Computed values

Crystal; Symmetry; System; Functional; Separation of the neighboring silicon atoms pulled apart most under tensile loading to 12.5% strain [Å]; Separation of the neighboring silicon atoms pulled apart most under tensile loading to 15% strain [Å]; Separation of the neighboring silicon atoms pulled apart most under tensile loading to 17.5% strain [Å]; Separation of the neighboring silicon atoms pulled apart most under tensile loading to 20% strain [Å]; Separation of the neighboring silicon atoms pulled apart most under tensile loading to 22.5% strain [Å]
tantalum disilicide; P6_222; C40 phase, under uniaxial tensile stress along [2-1-10]; DFT (r2SCAN); 3.201; 3.290; 3.385; 3.487; 3.590